First-principles data

Task: estimate the AM05 result for Ni2Cu2Al3 (space group No. 160).
Answer: calculated bandgap energy 0.0 eV

Task: estimate the hybrid DFT (HSE06) result for NbWO4 (space group No. 109).
Answer: calculated bandgap energy 0.0 eV

Task: estimate the DFT (r2SCAN) result for a (100) film of Sc4GeS3 (about 8 Å thick).
Answer: calculated bandgap energy 0.0 eV

Task: estimate the B1WC result for Hf2ZrNi3PdAs4 (space group No. 8).
Answer: calculated bandgap energy 0.9 eV

Task: estimate the hybrid DFT (HSE06) result for NiGeP3 (010) (space group No. 9) (15.8 Å film).
Answer: calculated bandgap energy 0.0 eV

Task: estimate the hybrid DFT (HSE06) result for a (110)-oriented film of Y3ZnGa2 (about 10 Å thick, with Al for the outermost Ga).
Answer: calculated bandgap energy 0.0 eV

Task: estimate the hybrid DFT (HSE06) result for the (100) surface of NiCu2Si (space group I-4m2) (5.4 Å film).
Answer: calculated bandgap energy 0.0 eV

Q: What does HSEsol give for an ultrathin sheet of In2S2Se (space group No. 166) (1 layer)?
A: The calculated bandgap energy is 1.3 eV.

Q: What does hybrid DFT (HSE06) give for Cs2PdBi2 (010) (space group No. 63) (22.7 Å film)?
A: The calculated bandgap energy is 0.9 eV.

Q: What does DFT (LDA) give for Ti2NbMo3 (010) (space group No. 38) (4.4 Å film)?
A: The calculated bandgap energy is 0.0 eV.

Q: What does hybrid DFT (HSE06) give for LaCuZnGa2 (100) (space group No. 119) (8.5 Å film)?
A: The calculated bandgap energy is 0.0 eV.

Q: What does hybrid DFT (HSE06) give for scheelite-type zirconium silicate?
A: The calculated bandgap energy is 5.9 eV.
As measured, ZrSiO4 (body-centred tetragonal, I41/amd) has a band gap of 6.5 eV (approximate).

Q: What does AM05 give for Mn2CoZn (110) (space group No. 216) (4.0 Å film)?
A: The calculated bandgap energy is 0.0 eV.

Task: estimate the hybrid DFT (HSE06) result for Ac2O2BrCl (space group No. 99).
Answer: calculated bandgap energy 5.7 eV

Task: estimate the HISS result for Mg3Y3Zn2Al (10-10) (space group No. 189) (6.6 Å film).
Answer: calculated bandgap energy 0.0 eV

Q: What does DFT (r2SCAN) give for a (10-10) film of La3Bi2Se (about 12 Å thick (on the ordered crystal's own axes), with As for the outermost Bi)?
A: The calculated bandgap energy is 0.0 eV.

Q: What does HSEsol give for BaIrIn2 (11-20) (space group No. 160) (4.7 Å film)?
A: The calculated bandgap energy is 0.0 eV.

Task: estimate the hybrid DFT (HSE06) result for MgCd4S3Te2 (space group No. 119).
Answer: calculated bandgap energy 1.7 eV

Q: What does DFT (r2SCAN) give for ordered Cd0.75Zn0.25Te (110) (space group No. 26) (8.6 Å film)?
A: The calculated bandgap energy is 1.9 eV.

Q: What does r2SCAN+D3(BJ) give for an ultrathin sheet of NbMo3S4Se4 (space group No. 8) (2 layers)?
A: The calculated bandgap energy is 0.0 eV.

Task: estimate the DFT (r2SCAN) result for MgLaAu2Zn2 (11-20) (space group No. 164) (4.5 Å film).
Answer: calculated bandgap energy 0.0 eV

Task: estimate the DFT (r2SCAN) result for LaRuAsO (100) (space group No. 129) (8.2 Å film).
Answer: calculated bandgap energy 0.0 eV

Q: What does DFT (LDA) give for YGeS (space group P4/nmm)?
A: The calculated bandgap energy is 0.0 eV.

Q: What does HISS give for LaPtGe3 (100) (space group No. 107) (4.5 Å film)?
A: The calculated bandgap energy is 0.0 eV.

Q: What does hybrid DFT (HSE06) give for ordered Sr1.5Ca0.5Zn (110) (space group No. 99) (8.1 Å film)?
A: The calculated bandgap energy is 0.0 eV.

Q: What does hybrid DFT (HSE06) give for Sr2Ca2SbBiO (100) (space group No. 107) (9.5 Å film)?
A: The calculated bandgap energy is 0.4 eV.

Task: estimate the mBEEF result for a (110) film of MgNi2Ga (about 8 Å thick, with Sn for the outermost Ga).
Answer: calculated bandgap energy 0.0 eV

Q: What does HSEsol give for Ba2Pt2InSnGe4 (space group No. 99)?
A: The calculated bandgap energy is 0.0 eV.

Q: What does HSE12s+SOC give for NbCu2 (space group P6/mmm)?
A: The calculated bandgap energy is 0.0 eV.

Task: estimate the HSEsol result for ordered Cs0.2K0.8H (space group No. 12).
Answer: calculated bandgap energy 3.7 eV

Task: estimate the hybrid DFT (HSE06) result for V2W5 (space group No. 12).
Answer: calculated bandgap energy 0.0 eV

Task: estimate the hybrid DFT (HSE06) result for CaPb2 (space group No. 62).
Answer: calculated bandgap energy 0.0 eV